Within r2SCAN, Sr$_2$Pd$_3$Ag (space group #166) is found to have an unscreened plasma energy of the conduction electrons of 3.95 eV, a lowest unscreened intraband plasma energy over electric-field directions of 3.81 eV, a lowest plasmon frequency of 7.40 eV, a LSPR quality factor −ε′/ε″ (λ = 633 nm) of 0.04, a solar absorptance α$_s$ (opaque) of 45 % and a visible light transmittance of a 10 nm film of 27 %.
K$_2$NpBr$_2$Cl$_4$ (space group #139) was studied in r²SCAN+U, where its E$_f$ equals -2.06 eV atom⁻¹.